Crystal  Method  Remark  log10 of an upper bound on the high-pressure-limit rate coefficient in cm³ molecule⁻¹ s⁻¹ at 100 °C  log10 of an upper bound on the high-pressure-limit rate coefficient in cm³ molecule⁻¹ s⁻¹ at 200 °C  log10 of an upper bound on the high-pressure-limit rate coefficient in cm³ molecule⁻¹ s⁻¹ at 300 °C  log10 of an upper bound on the high-pressure-limit rate coefficient in cm³ molecule⁻¹ s⁻¹ at 400 °C
the gas-phase ligand exchange MoOF4 + Al(CH3)2Cl → MoOClF3 + Al(CH3)2F  collision-limit rate theory on r2SCAN-D4//ωB97X-D3(BJ)  not checked against measurements; no saddle was found, and the real rate may be far lower  -9.6  -9.5  -9.5  -9.5